First-principles data

According to r2SCAN+rVV10, Ta3Pb4NaO12 in Im-3m has a formation energy from the elements of -2.28 eV per atom.